DFT-PBEsol gives V2Zr2B3 [C2/m, no. 12] (-1% biaxial strain parallel to (010)) a density of states within about 0.2 eV of the Fermi level of 0.643 states/eV per atom, an energy relative to the unstrained cell of 2.481 meV/atom and a mean in-plane stress, positive in tension of -2.934 GPa.
DFT-PBEsol gives SnSi7C2 [Cm] (-1.6% biaxial strain in the (001) plane) a calculated band gap of 0.0 eV.
DFT-HSE06 gives Mg6Te5Se [C2/m] (+1.2% shear strain between [001] and [010]) a calculated smallest direct gap of 1.179 eV, an energy relative to the unstrained cell of 0.393 meV/atom and a shear stress of 0.418 GPa.
DFT-PBEsol predicts that TiZrO4 [I4_1md, no. 109] (at 12 GPa) has a mean electronic relative permittivity of 6.387, a long-wavelength refractive index (mean over directions) of 2.527 and a birefringence (extraordinary less ordinary index) of 0.140. Experimentally, TiZrO4 (Pbcn) has a refractive index of 2.2 (film, at 500 nm).
DFT-PBEsol gives Al2ZnTa [P4/mmm, no. 123] a lowest optical phonon at the zone centre (negative if imaginary) of 138.8 cm⁻¹.
DFT-r2SCAN predicts that VZrHf4N4 [Cm, no. 8] has a mean distance from the Zr site to its 3 nearest neighbours of 2.194 Å.
r2SCAN+D3(BJ) predicts that C20H14N2S6 [P2_1/c, no. 14] (at 4.5 GPa) has a lowest optical phonon at the zone centre (negative if imaginary) of 45.59 cm⁻¹.
TM predicts that B6NP4As [P3m1] has a volume of 11 Å³ per atom.
PBEsol+SOC predicts that Ag4Ge [P4/nbm, no. 125] (remark: doubtful) has a density of states within about 0.2 eV of the Fermi level of 0.310 states/eV per atom.
SOGGA predicts that SnHgCu2Se2Te2 [P1, no. 1] (P1 ordered phase, 67% dissimilar pairs) has a calculated band gap of 0.0 eV.
PET-OMat-S (machine-learned potential) predicts that BiLiCa [P4/nmm, no. 129] has a shear modulus (Hill average) of 23.02 GPa, a Young's modulus (Hill average) of 55.38 GPa, an elastic constant C11 of 69.23 GPa, an elastic constant C12 of 10.99 GPa, an elastic constant C13 of 19.77 GPa and an elastic constant C33 of 43.46 GPa.
DFT-PBEsol predicts that Mn7Sn [Fm-3m] (remark: doubtful) has a formation energy of 0.2 eV per atom.
SevenNet-l3i5 (machine-learned potential) predicts that InMgH5 [Immm, no. 71] (remark: without LO-TO splitting) has a highest zone-center phonon frequency of 1902 cm⁻¹.
DFT-HSE06 predicts that Sn2PbSr3O9 [P-3m1, no. 164] has a calculated band gap of 2.0 eV.
PET-OMat-S (machine-learned potential) predicts that PbCuH6 [R-3m, no. 166] has a lowest optical phonon at the zone centre (negative if imaginary) of -233.1 cm⁻¹.
MACE-MPA-0 (machine-learned potential) predicts that Sn3PdNi12 [P4/mmm] has a bulk modulus of 172 GPa.
DFT-PBEsol predicts that Sn2NbTa3S12 [P1, no. 1] has a formation energy of -0.7 eV per atom.
DFT-r2SCAN predicts that Sc2InN [R-3m] has a formation energy of -1.4 eV per atom.
HSE03 gives MoCrN2 [P4/mmm, no. 123] (at 6 GPa) (remark: doubtful) a calculated band gap of 0.0 eV.
DFT-r2SCAN predicts that Zn2Fe4HfGe [P4/mmm, no. 123] has a calculated band gap of 0.0 eV.
MACE-MPA-0 (machine-learned potential) gives Zn3Ag5 [Cmmm, no. 65] a shear modulus (Hill average) of 20.42 GPa, a Young's modulus (Hill average) of 56.36 GPa, a Poisson's ratio (Hill average) of 0.380, a longitudinal speed of sound in a polycrystal of 3.395 km/s, a transverse speed of sound in a polycrystal of 1.494 km/s and an elastic Debye temperature of 196.5 K.
DFT-PBEsol gives NaLiSn2Cl6 [R3] a calculated band gap of 3.1 eV.
DFT-PBEsol gives Si3TeO8 [C2, no. 5] a mean electron effective mass of 1.47 electron masses.
rev-vdW-DF2 predicts that YLiO2 [P4/nmm, no. 129] has a bulk modulus of 117 GPa.